First-principles data

compound; space group; functional; volume [Å³/atom]
AgIrRh4Ni2Al8; Imm2, no. 44; PET-OMat-S (machine-learned potential); 13.6
MnFe3PdNi3; Imm2, no. 44; DFT (r2SCAN); 12.1